First-principles data

| Formula | Symmetry | System | Method | Average lateral strain [%] |
|---|---|---|---|---|
| BaCuRuAs2 | I-4m2 | +3% uniaxial strain along [001] | GGA-PBE | -1.007 |
| 2H-ZnS | - | +2.4% [112̄0] uniaxial strain | GGA-PBEsol | -0.721 |
| AlN | - | +1% [0001] uniaxial strain | GGA-PBEsol | -0.201 |
| Mn₃Co₃GaGe | P4mm | -2% [001] uniaxial strain | GGA-PBEsol | 0.856 |
| Au₄CuAgSn₆ | P3m1 | +1.5% [0001] uniaxial strain | GGA-PBEsol | -0.434 |
| Sc5Al3N8 | R-3m | -1.5% uniaxial strain along [1-100] | r²SCAN | 0.331 |
| HgS | P6₃mc | +1% [112̄0] uniaxial strain | GGA-PBEsol | -0.382 |
| Hf₂WMo₃N₆ | P3m1 | -1.6% [0001] uniaxial strain | r²SCAN | 0.540 |